trigonal ordered In0.75Al0.25As (space group P3m1) | DFT (LDA) | lowest zone-centre optic mode frequency (negative when imaginary) 36.12 1/cm
rhombohedral ordered Mg0.25Cd0.25Zn0.5S (space group R3m), uniaxially strained by -1.2% along [11-20] | DFT-PBEsol | lowest zone-centre optic mode frequency (negative when imaginary) 40.58 1/cm | relative permittivity εr (electronic contribution, averaged over directions) 5.643 | static refractive index n(0) averaged over directions 2.376
orthorhombic ordered AlP0.75As0.25 (space group Amm2), -3% equibiaxial strain in (010) | DFT (r2SCAN) | lowest zone-centre optic mode frequency (negative when imaginary) 89.74 1/cm | κl,avg (300 K) 59.39 W/mK | average lattice thermal conductivity of the isotopically pure crystal at 300 K 59.39 W/mK
ZnHg3TeSe3 (space group Cm) | Stillinger-Weber (force field) | lowest zone-centre optic mode frequency (negative when imaginary) 63.50 1/cm
orthorhombic Si3N2O3 (space group Cmcm) | hybrid DFT (HSE06) (remark: doubtful: it relaxed to a cell whose proportions differ from the given one's by over 8%) | lowest zone-centre optic mode frequency (negative when imaginary) 128.1 1/cm
rhombohedral ordered K0.2Na0.8Br (space group R-3m), lattice fixed to that of KNa4Cl5 | hybrid DFT (HSE06) | lowest zone-centre optic mode frequency (negative when imaginary) 51.89 1/cm
tetragonal NiAg8 (space group I4/mmm) | MACE-MPA-0 (machine-learned potential) | lowest zone-centre optic mode frequency (negative when imaginary) 75.27 1/cm
AgIrS2 (space group P-3m1) | r2SCAN+D3(BJ)-ATM | lowest zone-centre optic mode frequency (negative when imaginary) 12.94 1/cm